compound	symmetry	functional	enthalpy of formation [eV/atom]
Au₂GaAsSe₄	I4̄	r2SCAN meta-GGA	-0.09
Sc₃TeS₂	P3̄m1	rev-vdW-DF2	-1.51